DFT results

At the DD-RSH-CAM level, a Ti substitutional in diamond cubic Si shows a Ti–Si nearest-neighbour bond length for charge -1 of 2.45 Å and a displacement of Ti from the lattice site in charge state -1 of 0.22 Å.